compound & space group & case & theory & result \\
\hline
Ti4CN3 & R-3m & - & r2SCAN, with independent particles & film k at 365 nm 1.41; n (film, λ = 365 nm) 2.75 \\
CdHgTeSe & R3m, rhombohedral & temperature: 300 & HSE06 & 4ph share of the total scattering rate of heat-carrying phonons at 300 K (HSE06 phonon BTE) 35.8 %; phonon mean free path at 50% cumulative lattice thermal conductivity at 300 K (BTE, HSE06) 71.1 nm \\
Li4OsH6 (lithium osmium hydride) & R-3c, rhombohedral & - & r2SCAN & net spin moment 0.00 Bohr magnetons per atom \\
Ba4Nb2O9 & P321 & temperature: 300 & r2SCAN & κL along c at 300 K (r2SCAN-BTE) 1.58 W/mK; lattice thermal conductivity enhancement on isotopic purification at 300 K (r2SCAN) 0.74 % \\
olivine-type beryllium aluminate & - & - & r2SCAN & net spin moment 0.00 Bohr magnetons per atom \\
Ti3N2 (titanium nitride) & C2/m, monoclinic & - & r2SCAN & net spin moment 0.00 Bohr magnetons per atom \\
intermetallic Y4MgCo & F-43m, cubic & - & r2SCAN & shear modulus of elasticity 18 GPa; Young's modulus 49 GPa \\
potassium thioantimonite & P2_13, cubic & - & r2SCAN+rVV10 & volume 29.5 Å3/atom \\